When V_O–H complex near the a-Al2O3/a-SiO2 interface (5.2 Å into the amorphous Al2O3 from interface 1) is calculated with HSE06 (remark: one site in one model; includes a wider rearrangement of the stack; a lower structure may be missing; the passivant doesn't stay bonded at the defect; binding against interstitial H probably comes from the glass's unlike sites, not an attraction; its depth differs with its charge; not checked against measurements), the binding energy relative to interstitial H 2.1 Å into amorphous Al2O3, bound positive, midgap Fermi level of amorphous Al2O3 is 1.37 eV.